Simulation summary

Within DFT (r2SCAN), cubic double perovskite strontium chromium rhenium oxide (remark: doubtful) is found to have a density of states within about 0.2 eV of the Fermi level of 0.251 states/eV per atom, a spin polarisation near the Fermi level of -100 % and a largest spin moment on one atom of 2.538 μB.

trigonal C8 Nb1 Si7 (No. 156) was studied in DFT (r2SCAN) (remark: doubtful: it includes the strain energy of another functional's geometry), where its formation energy equals -0.22 eV per atom.

ZrNbB4 (P6/mmm) was studied in WC, where its density of states within about 0.2 eV of the Fermi level equals 0.229 states/eV per atom.

rhombohedral Cd1 Mg4 Se1 Te4 (No. 166) was studied in DFT (r2SCAN), where its formation energy equals -0.93 eV per atom.

Experimentally, ZrS2 (P-3m1) has a band gap of 1.82 eV. trigonal zirconium disulphide (No. 164) was studied in DFT (r2SCAN), where its calculated band gap equals 0.98 eV.

TlBiMo2O6 (Pmm2) (+1.5% biaxial strain in the (100) plane) was studied in r²SCAN+rVV10 (remark: doubtful), where its energy relative to the unstrained cell equals 6.022 meV/atom.

Measurements on ZnS (F-43m) find a band gap of 3.8 eV (zincblende, direct). Within HSE06@PBE, zinc-blende ZnS (F-43m) is found to have a calculated smallest direct gap of 3.313 eV.

Within DFT-PBEsol, monoclinic Al2 La1 O6 Y1 (No. 6) (remark: doubtful: it includes the strain energy of another functional's geometry) is found to have a formation energy of -3.25 eV per atom.

Within PET-MAD-S 1.6 (machine-learned potential), rhombohedral Bi2 Hg1 Sn1 (No. 160) (remark: without LO-TO splitting) is found to have a highest zone-center phonon frequency of 160 cm⁻¹.

Within PET-OMAD-S (machine-learned potential), tetragonal Ba2 O6 Pb1 Sn1 (No. 123) (-1.5% biaxial strain in the (001) plane) is found to have an energy relative to the unstrained cell of 6.092 meV/atom and a mean in-plane stress, positive in tension of -4.487 GPa.

orthorhombic Co3 Ru1 Si8 (No. 65) was studied in GFN1-xTB (tight binding) (remark: without LO-TO splitting), where its highest zone-center phonon frequency equals 406 cm⁻¹.

Within DFT-PBEsol, a 2D form of Cl1 Ga1 Te1 is found to have an electron affinity of 4.22 eV.